Q: What does HSE give for a 2D sheet of Se₈Sn₂TiZr (using the ZrTiSn₂S₈ cell parameters)?
A: The E_vac − E_CBM is 4.9 eV.

Task: estimate the SCAN result for a 2D sheet of GeS₆TaV (+6% in-plane uniaxial strain perpendicular to the shortest lattice vector, other dimensions fixed).
Answer: E_vac − E_CBM 5.6 eV

Q: What does GGA-PBEsol give for a 2D sheet of In₆SSe₅ (-1.2% equibiaxial in-plane strain)?
A: The E_vac − E_CBM is 4.3 eV.

Q: What does vdW-DF2 give for a 2D sheet of SSeSn?
A: The E_vac − E_CBM is 5.9 eV.

Task: estimate the GGA-PBE result for a 2D sheet of Br₄CdCo.
Answer: E_vac − E_CBM 5.7 eV

Q: What does HSE give for a sheet of SnI2?
A: The E_vac − E_CBM is 3.8 eV.

Task: estimate the MS2 result for a sheet of GeSSe (remark: doubtful).
Answer: E_vac − E_CBM 5.8 eV

Q: What does GGA-PBE give for a 2D sheet of MoS₂SeTeW (uniaxial strain ε_xx = -0.8%, x ∥ shortest lattice vector) (remark: doubtful)?
A: The E_vac − E_CBM is 4.4 eV.

Q: What does LDA give for a 2D sheet of Mo₂S₃Se (remark: doubtful)?
A: The E_vac − E_CBM is 4.0 eV.

Q: What does GGA-PBE give for a 2D sheet of BN?
A: The E_vac − E_CBM is 1.1 eV.

Task: estimate the GGA-PBEsol result for a 2D sheet of GaInSe₂ (remark: doubtful).
Answer: E_vac − E_CBM 4.4 eV

Q: What does r²SCAN give for a 2D sheet of Se₂W?
A: The E_vac − E_CBM is 3.7 eV.